First-principles data

* In-substituted wurtzite Zn₀.₆₇Mg₀.₃₃O (cation-site fraction 4.17%) with compensating cation vacancies (cation-site fraction 2.08%), stress-free, one quasi-random Zn29Mg16In2O48 cell: DFT (LDA) (remark: not checked against measurements) lattice constant a 3.238 Å, lattice constant c 5.056 Å